{"formula": "bare bixbyite Y2O3(111)", "case": "Br atom (bonded to 3 Y of the surface) of reacted HBr (split into Br (on Y) and H (on O)), coverage 0.52 per nm²", "xc": "r2SCAN on r2SCAN+rVV10 geometries", "remark": "other products may be lower", "Bader charge of Br (ground state) [e]": -0.80, "Bader charge of Br (with the core hole, counting its charge) [e]": 0.01, "adsorbate's gain of Bader electrons with the core hole (which overstates the charge transfer)": 0.19}
{"formula": "zinc-blende indium phosphide", "case": "Sn–vacancy defect pair (Sn_In–V_P), most stable configuration of each charge state", "xc": "hybrid DFT (HSE06)", "lowest principal value of the elastic dipole (positive if it expands the crystal) (charge +2, Fermi level at the valence band top) [eV]": 3.1, "middle principal value of the elastic dipole (positive if it expands the crystal) (charge +2, Fermi level at the valence band top) [eV]": 3.4, "highest principal value of the elastic dipole (positive if it expands the crystal) (charge +2, Fermi level at the valence band top) [eV]": 3.4}
{"formula": "Ge(110):H (1 H per top Ge)", "case": "etch step (*Ge)(*GeH)2GeH + HBr(g) → (*GeH)2GeHBr + *GeH (HBr breaking the Ge-Ge back bond), computational cell spanning 1.36 nm² in the surface plane", "xc": "r2SCAN+rVV10", "remark": "its k-points omit Γ, so the gap may be too wide", "highest occupied level of the slab (before the step, relative to vacuum) [eV]": -4.97, "lowest unoccupied level of the slab (before the step, relative to vacuum) [eV]": -2.84}
{"formula": "surface step Rh(PF₃)* → Rh* + PF₃* on the Al/Rh-terminated (110) facet of RhAl at 4.0 Al(CH₃)/nm² precoverage", "case": "1.01 nm² of surface per periodic cell", "xc": "harmonic transition-state theory on optB88-vdW//rev-vdW-DF2", "remark": "the same calculation in rev-vdW-DF2 missed its lab check on clean surfaces' barriers", "log10 of the forward rate constant in s⁻¹ (200 °C)": 3.1, "log10 of the forward rate constant in s⁻¹ (300 °C)": 4.9, "log10 of the forward rate constant in s⁻¹ (400 °C)": 6.1, "log10 of the backward rate constant in s⁻¹ (300 °C, per site at unit coverages)": 2.8}
{"formula": "amorphous oxide with a metal composition of In:Ga:Zn = 1:4:1", "case": "O atom (bonded to 2 In and 2 Ga; 3.86 Å from the defect) at interstitial H (charge -1; as H on metal; nearest metals In at 1.8 Å, Ga at 2.2 Å, Ga at 2.5 Å, Ga at 2.7 Å and In at 2.8 Å)", "xc": "DFT (r2SCAN)", "remark": "such values missed their lab check; a learned potential made the glass; usually not the lowest form at this charge; includes a lasting rearrangement of the glass", "quadrupole coupling C_Q of ¹⁷O [MHz]": 4.28, "field-gradient asymmetry η": 0.35}
{"formula": "pentatitanium trisilicide (Ti₅Si₃)", "sg": "P6₃/mcm", "case": "Zr-for-Si substitution, Δμ_i ≤ 0 and vacancy E_f ≥ 0 as the only bounds on the rich limits, no limits from other compounds", "xc": "optB86b-vdW on r2SCAN geometries", "remark": "not checked against measurements", "solution energy (Ti-rich, Zr from bulk Zr) [eV]": 1.83, "solution energy (Si-rich, Zr from bulk Zr) [eV]": 3.90}
{"formula": "a-InGaO (In:Ga = 1:1)", "case": "Ga atom (bonded to 4 O; 2.80 Å from the defect) at an O vacancy (charge +2; the missing O was bonded to 1 In and 2 Ga; nearest metals In at 2.2 Å, Ga at 2.4 Å, Ga at 2.8 Å, In at 2.9 Å and In at 3.4 Å)", "xc": "DFT (r2SCAN)", "remark": "such values missed their lab check; a learned potential made the glass; includes a lasting rearrangement of the glass", "quadrupole coupling C_Q of ⁷¹Ga [MHz]": 19.6, "field-gradient asymmetry η": 0.82}
{"formula": "bare W(110)", "case": "surface W atom (bonded to 10 W, and to Al of the adsorbate; level with the adsorbate-free surface's top heavy atom; one of 2 alike) beside the adsorbed product of the step AlHMe2 → AlMe2* + H*, coverage 0.88 per nm²", "xc": "RPBE ΔSCF on r2SCAN+rVV10 geometries", "remark": "its lab check passed, but had no case like this; the product may have lower forms", "core-level W 4f7/2 binding energy (from the Fermi level, calibrated to one measured line) [eV]": 31.04, "core-level W 4f7/2 binding-energy shift (relative to the substrate's own line) [eV]": -0.36}